Simulation summary

## AuCuSe4Tl2 (#82)
r2SCAN+rVV10 results
mean Bader charge on thallium atoms: 0.71 e
mean Bader charge on copper atoms: 0.44 e
mean Bader charge on gold atoms: 0.02 e
mean Bader charge on selenium atoms: -0.47 e

## IrMg2Zn2 (#15)
DFT-r2SCAN results
mean Bader charge on magnesium atoms: 1.55 e
mean Bader charge on iridium atoms: -2.42 e
mean Bader charge on zinc atoms: -0.34 e